Simulation summary

| Compound | Symmetry | Theory | Remark | E_form [eV atom⁻¹] |
|---|---|---|---|---|
| monoclinic In2Sc2YN5 | #12 | LDA | doubtful: it includes the strain energy of another functional's geometry | -1.54 |